With r²SCAN ΔSCF on r²SCAN+rVV10 geometries, we obtain for a C atom (bonded to O and 2 C, and to Ru of the surface; C-O 1.39 Å, C-C 1.47 to 1.52 Å, C-surface Ru 2.19 Å) of intact adsorbed hexafluoroacetylacetone (enol) on clean (0001) surface of ruthenium (coverage 0.99 per nm²) (remark: not checked against measurements) a core-level C 1s binding-energy shift (relative to C bonded to O and 2 C in gaseous Hhfac, 1.23, 1.43 and 1.54 Å from its heavy neighbours, after adding the adsorbate-free surface's work function) of -4.19 eV, an initial-state part of the C 1s shift (relative to C bonded to O and 2 C in gaseous Hhfac, 1.23, 1.43 and 1.54 Å from its heavy neighbours, after adding the adsorbate-free surface's work function) of -0.97 eV and a final-state (screening) part of the C 1s shift (relative to C bonded to O and 2 C in gaseous Hhfac, 1.23, 1.43 and 1.54 Å from its heavy neighbours, after adding the adsorbate-free surface's work function) of -3.22 eV.
Calculations on a C atom (in C2H6In; bonded to 3 H and In; one of 2 alike) of the adsorbed product of the step O-H* + InMe3 → O-InMe2* + CH4 on (101)-oriented α-cristobalite SiO$_2$ with a single-silanol surface concentration of 4.9 × 10¹⁴ cm⁻² (coverage 0.61 per nm²) with HSE06 ΔSCF on r²SCAN+rVV10 geometries (remark: not checked against measurements; the product may have lower forms) yield a C 1s core-electron binding energy shift (ΔCEBE) from C attached to 3 H and one In in gaseous Me3In of -0.02 eV.
With PBEsol ΔSCF on r²SCAN+rVV10 geometries, we obtain for a C atom (bonded to H and 2 C; C-C 1.38 to 1.48 Å) of intact adsorbed MgCp2 on Ir(111) with a quarter monolayer of O adsorbed at fcc hollows in a (2×2) pattern (coverage 0.98 per nm²) (remark: not checked against measurements; partly dissociated, with a bond stretched by over 18%) a core-level C 1s binding-energy shift (relative to C bonded to H, 2 C and Mg in gaseous MgCp2, after adding the adsorbate-free surface's work function) of -0.53 eV.
Calculations on a C atom (bonded to 3 H and In; one of 2 alike) of intact adsorbed InMe3 on a-Al$_2$O$_3$ (7.2 F/nm²) (coverage 0.90 per nm²) with r²SCAN ΔSCF on r²SCAN+rVV10 geometries (remark: not checked against measurements; one small patch, and a learned potential made the glass; the surface is metastable, as it has a lower form; at best metastable, as a reacted form is lower; a bond of the surface opens) yield a C 1s core-electron binding energy shift (ΔCEBE) from C attached to 3 H and one In in gaseous Me3In of 1.31 eV, an initial-state part of the C 1s shift (relative to C bonded to 3 H and In in gaseous InMe3) of 1.96 eV and a final-state (screening) part of the C 1s shift (relative to C bonded to 3 H and In in gaseous InMe3) of -0.65 eV.